Computed values

sinoite (Si$_2$N$_2$O), point defect Ni$_{\mathrm{Si}}$, total magnetic moment 3 μB for q = -1 and 2 μB for q = -2
functional: DD-r2SCAN
E(2-/-) - E$_{VBM}$: 3.96 eV
E$_{CBM}$ - E(2-/-): 4.08 eV

diamond cubic Si (Fd-3m), Bi$_{\mathrm{Si}}$–V$_{\mathrm{Si}}$ complex, charge-state-specific ground-state geometry
functional: DD-r2SCAN
remark: the spin is unsure
E(-/0) - E$_{VBM}$: 0.78 eV
pressure coefficient of the (0/-1) transition level relative to the valence band maximum: -22 meV/GPa
pressure coefficient of E$_C$ − ε(0/-1): 5 meV/GPa

sapphire (Al$_2$O$_3$), C$_{\mathrm{O}}$–La$_{\mathrm{Al}}$ complex, charge-state-specific ground-state geometry
functional: HSE06
remark: its two charges lie on unlike sites or axes; not checked against measurements
E(-/0) - E$_{VBM}$: 4.48 eV
pressure coefficient of the (0/-1) transition level relative to the valence band maximum: 15 meV/GPa
pressure coefficient of E$_C$ − ε(0/-1): 36 meV/GPa

Dy2O3 (Ia-3), interstitial Cr
functional: r2SCAN with HSE06 band edges
remark: a lower state may be missing; less sure for a partly filled d or f shell; an unsure finite-size correction; the host's gap may be too narrow
E(3+/4+) - E$_{VBM}$: 0.74 eV
E$_{CBM}$ - E(3+/4+): 4.72 eV
E(2+/3+) - E$_{VBM}$: 3.18 eV
E$_{CBM}$ - E(2+/3+): 2.27 eV

β-Si$_3$N$_4$, C$_{\mathrm{N}}$–Si$_{\mathrm{N}}$ complex, charge-state-specific ground-state geometry
functional: r2SCAN
remark: the pair may not be bound; its two charges lie on unlike sites or axes; not checked against measurements
E(2-/0) - E$_{VBM}$: 3.87 eV
pressure coefficient of the (0/-2) transition level relative to the valence band maximum: -7 meV/GPa
pressure coefficient of E$_C$ − ε(0/-2): 22 meV/GPa

ordinary-density a-SiO$_2$ from a bond-switching model, with one extra La atom, averaged over cells with only the lowest-energy site of each counted
functional: HSE06 on r2SCAN geometries
remark: not checked against measurements; the glass is a bond-switching model
E(2+/3+) - E$_{VBM}$: 3.14 eV
E(+/2+) - E$_{VBM}$: 3.27 eV
E(0/+) - E$_{VBM}$: 5.96 eV

3C-GaP, point defect Cl$_{\mathrm{P}}$, total magnetic moment 1 μB for q = +1 and 0 μB for q = 0
functional: r2SCAN
remark: one charge is never the lowest (negative U); this method missed its lab check
E(0/+) - E$_{VBM}$: 1.24 eV
E$_{CBM}$ - E(0/+): 0.61 eV

LiNbO3-type LiTaO$_3$, point defect Co$_{\mathrm{Ta}}$
functional: HSE06
remark: less sure for a partly filled d or f shell; the host's gap is unsure; this method missed its lab check
E(-/3+) - E$_{VBM}$: 1.40 eV
E$_{CBM}$ - E(-/3+): 4.03 eV

HfO2 (Pca21), La on Hf's site next to Y on Hf's site, in its lowest form at each charge
functional: DD-r2SCAN
remark: the pair may not be bound; its two charges lie on unlike sites or axes; not checked against measurements
E(2-/0) - E$_{VBM}$: 1.43 eV
pressure coefficient of the (0/-2) transition level relative to the valence band maximum: 8 meV/GPa
pressure coefficient of E$_C$ − ε(0/-2): 3 meV/GPa

Aurivillius-phase SrBi2Ta2O9 (Cmc21), Pt on Sr's site
functional: G0W0 from r2SCAN + r2SCAN relaxation energies
remark: spin-orbit coupling matters here, and is left out; less sure for a partly filled d or f shell; the host's gap is unsure; a doubtful quasiparticle; not converged with the cell's size; not checked against measurements
E(0/2+) - E$_{VBM}$: 1.46 eV

wurtzite GaN (P63mc), Fe on Ga's site next to a vacancy of N, in its lowest form at each charge
functional: HSE06
remark: not checked against measurements
E(-/0) - E$_{VBM}$: 2.67 eV
pressure coefficient of the (0/-1) transition level relative to the valence band maximum: -18 meV/GPa
pressure coefficient of E$_C$ − ε(0/-1): 56 meV/GPa

zinc-blende GaAs (F-43m), interstitial Mo, in its lowest form at each charge
functional: HSE06
E(0/+) - E$_{VBM}$: 0.86 eV
pressure coefficient of the (+1/0) transition level relative to the valence band maximum: -15 meV/GPa
pressure coefficient of E$_C$ − ε(+1/0): 132 meV/GPa